Simulation summary

We ran r2SCAN ΔSCF on r2SCAN+rVV10 geometries on a surface Zn atom (bonded to 3 O, and to C of the adsorbate; 1.0 Å below the adsorbate-free surface's top heavy atom) beside reacted AlEt3 (split into C4H10Al (on O) and C2H5 (on Zn)) on hydroxylated wurtzite ZnO(0001), with 5.6 bridging OH per nm² (coverage 0.92 per nm²) (remark: its lab check passed, but had no case like this; the slab has an unscreened polarization field; the slab's own field lowers the top's lines by roughly 0.2 eV against the substrate's; its calibration, in a metal, may not carry over; other products may be lower) and found that its Zn 2p3/2 core ionization energy (relative to the vacuum level of the surface with no adsorbate, calibrated using one experimental peak) is 1023.74 eV.
When a Zn atom (bonded to 2 C, and to O of the surface) of intact adsorbed ZnEt2 on fluorinated (001) surface of monoclinic HfO$_2$ with a bridging F coverage of 7.6 nm⁻² (coverage 0.95 per nm²) is calculated with r2SCAN ΔSCF on r2SCAN+rVV10 geometries (remark: its lab check passed, but had no case like this; one of several forms of this termination; the surface is metastable, as it has a lower form; its calibration, in a metal, may not carry over), the Zn 2p3/2 core ionization energy (relative to the vacuum level of the surface with no adsorbate, calibrated using one experimental peak) is 1027.29 eV.